Simulation summary

Task: estimate the r²SCAN on r²SCAN+rVV10 geometries result for an unsupported w-ZnO(0001) film (P6_3mc, 7 cation layers) (2×2 cell, 2 OH⁻ on the positive face and 2 H⁺ on the negative face, 1 Mg substituting Zn per 36 Å² cell, dopants in the outermost cation layer of the positive face) (remark: not checked against measurements; sensitive to the arrangement of H).
Answer: ΔE_vac(doped) − ΔE_vac(undoped) with ΔE_vac taken as positive minus negative polar face -0.11 eV

Task: estimate the PBEsol on r²SCAN+rVV10 geometries result for a freestanding (111)-oriented HfO2 thin film 6 cation layers thick, cut from the ferroelectric orthorhombic Pca2_1 phase (c as the polar axis, 1×2 supercell of area 90 Å², positive and negative faces capped with 2 OH⁻ and 2 H⁺ respectively, 1 Hf replaced by Si in the cation layer nearest the negative face) (remark: not checked against measurements; sensitive to the arrangement of H).
Answer: ΔE_vac(doped) − ΔE_vac(undoped) with ΔE_vac taken as positive minus negative polar face -0.28 eV